DFT results

We ran r2SCAN meta-GGA on CaFe$_{2}$Al$_{8}$Si$_{2}$ (space group Cmcm, no. 63) and found that its magnetic moment per atom is 0.00 Bohr magnetons per atom.
We ran r2SCAN meta-GGA on KMg2(BF4)F4 (space group P21/m) and found that its magnetic moment per atom is 0.00 Bohr magnetons per atom.
We ran r²SCAN+rVV10 on Sc$_{5}$O$_{7}$ (space group C2/m, no. 12) and found that its magnetic moment per atom is 0.00 Bohr magnetons per atom.
We ran r²SCAN+rVV10 on Cs$_{2}$ScHfO$_{3}$N (space group P2$_{1}$/m, no. 11) and found that its magnetic moment per atom is 0.00 Bohr magnetons per atom.